Simulation summary

LDA (VWN) predicts that Ge substituting for Si in Ir3Si (I4/mcm) (25% Ge) has a density of states within about 0.4 eV of the Fermi level of 0.619 states/eV per atom. DFT (PBEsol) predicts that a (010) slab of orthorhombic magnesium telluride (MgTe) (Pmmn) (7.0 Å thick layer) has a surface energy of 0.29 J/m2. DFT (r2SCAN) predicts that Mn_Cu in chalcopyrite CuInTe2 (1/10 substitution) (remark: doubtful) has a substitution energy of 0.04 eV. MS0 predicts that BaSiGe (P213) (remark: doubtful: it includes the strain energy of another functional's geometry) has a formation energy of -0.38 eV/atom. hybrid DFT (HSE06) gives triclinic ordered CuInTe0.5Se0.5S (P1) a formation energy of -0.52 eV/atom. r2SCAN+D3(BJ) predicts that a sheet of AsSe2 (C2) (2 layers) (remark: doubtful) has an ionization potential of 5.31 eV. DFT (r2SCAN) predicts that As substituting for Se in BaAg2SiSe2Te2 (C2) (1 in 8) has a lattice constant a of 10.23 Å, a lattice constant b of 8.541 Å, a lattice constant c of 7.214 Å, a mean distance from the doped site to its nearest neighbour of 2.318 Å and a change in volume per atom of 0.215 %. DFT (r2SCAN) gives a (100) slab of V-Mo compound V6Mo (thickness ≈ 9 Å, indexed as {332} in the underlying cubic cell, Nb substituted for the outermost V) a work function of 3.61 eV. hybrid DFT (HSE06) gives a (11-20) slab of rhombohedral titanium indium nitride (Ti2InN) (R3m) (4.6 Å thick layer) a work function of 3.75 eV. N12-SX predicts that neutral V_O (site 3 of 5) in triclinic ScAgH4Cr2O10 (P-1) (calculated in a cell of 36 atoms) (remark: doubtful: differences from other cells or methods may come from unequal k-meshes, smearings or other settings) has a largest spin moment on one atom of 0.881 μB. r2SCAN+D3(BJ) predicts that neutral S_i in monoclinic palladium tin sulfide (PdSnS4) (C2/m) (calculated in a cell of 36 atoms) has a largest shift of a host atom of 0.401 Å. HSEsol gives monoclinic magnesium lead sulfide (MgPb6S7) (C2/m) an electron effective mass of 0.21 m_e. DFT (LDA) predicts that a vanadium dopant on a W site (next to 5 S and 1 Te) in a sheet of ordered WS1.5Te0.5 (1/12 substitution) (remark: doubtful: it includes the strain energy of another functional's geometry) has a substitution energy of 0.09 eV. hybrid DFT (HSE06) gives neutral V_N (site 6 of 8) in trigonal ordered Sc0.125In0.125Al0.75N (P3m1) (calculated in a cell of 64 atoms) (remark: doubtful) a net spin moment of the cell of 0.500 μB and a largest spin moment on one atom of 0.033 μB. DFT (PBEsol) predicts that the (111) surface of L12 TiAl3 (Pm-3m) (11.4 Å film) has a work function of 4.48 eV. DFT (PBEsol) gives a (001) film of CaPtH4 (about 10 Å thick (on the ordered crystal's own axes), with F for the outermost H) an electron affinity of 3.28 eV. DFT (PBEsol) gives Mg substituting for Pt in L12 Pt3Ag (Pm-3m) (1 in 24) (remark: doubtful) a substitution energy of -1.60 eV. r2SCAN+D3(BJ)-ATM+SOC predicts that tetragonal BaGaSbF(100) (P4/nmm) (9.6 Å thick layer) has an ionization potential of 3.48 eV. r2SCAN+rVV10 gives hexagonal Mn-Cu-Ga compound MnCuGa(10-10) (P-62m) (8.1 Å thick layer) a work function of 4.49 eV. DFT (LDA) predicts that tetragonal Zr-Zn compound Zr5Zn (P4/mmm) has a density of states within about 0.4 eV of the Fermi level of 1.102 states/eV per atom. hybrid DFT (HSE06) gives the (001) surface of Ta6W5Ru (Immm) (20.3 Å film) a computed band gap of 0.00 eV. DFT (r2SCAN) predicts that the (010) surface of CsZnAs (C2/m) (8.3 Å film) has a surface energy of 0.44 J/m2. hybrid DFT (HSE06) predicts that B_O (next to 1 Al and 2 W) in orthorhombic tungsten aluminum oxide (WAlO4) (Cmmm) (12.5% B doping) has a density of states within about 0.4 eV of the Fermi level of 0.195 states/eV per atom. WC predicts that Sn_Te (4-fold site) in tetragonal gallium telluride (Ga2Te5) (I4/m) (1/20 substitution) (remark: doubtful: it includes the strain energy of another functional's geometry) has a substitution energy of -0.24 eV. DFT (PBEsol) gives orthorhombic La-Ir-Al compound LaIrAl(010) (Pnma) (8.5 Å thick layer) a surface energy of 1.33 J/m2. MS-B86bl gives rhombohedral Ba-Rh-Zn compound BaRh2Zn(11-20) (R3m) (10.9 Å thick layer) a work function of 3.02 eV. DFT (PBEsol) gives ZrTaW4 (P63mc) a density of states within about 0.4 eV of the Fermi level of 0.629 states/eV per atom and an energy of mixing from TaW2 and ZrW2 in the P63/mmc structure of -5.988 meV/atom. DFT (r2SCAN) gives S_O (next to 4 Ba and 2 Sr) in orthorhombic ordered Ba0.75Sr0.25O (Cmmm) (6.25% S doping) a computed widest gap near the Fermi level of 2.451 eV and a computed gap between filled and empty levels of 2.451 eV. DD-r2SCANH gives neutral V_O (2-fold site) in orthorhombic ordered K0.5Na0.5TaO3 (Amm2) (calculated in a cell of 40 atoms) (remark: doubtful: the moment doesn't fit the electron count, so bands are partly filled on this k-mesh) a computed widest gap near the Fermi level of 2.715 eV, a computed gap between filled and empty levels of 0.000 eV, a net spin moment of the cell of 1.25 μB and a largest spin moment on one atom of 0.136 μB. optPBE-vdW gives orthorhombic V-Pd compound VPd5(100) (Cmmm) (3.8 Å thick layer) (remark: doubtful: it includes the strain energy of another functional's geometry) a surface energy of 1.65 J/m2. DFT (PBEsol) predicts that monoclinic Sc4BBrCl4(010) (C2/m) (3.6 Å thick layer) has a surface energy of 0.81 J/m2. SevenNet-0 (machine-learned potential) predicts that tetragonal SrCu2AsSb (P4/nmm) has a lowest optical phonon at the zone centre (negative if imaginary) of -35.63 cm⁻¹.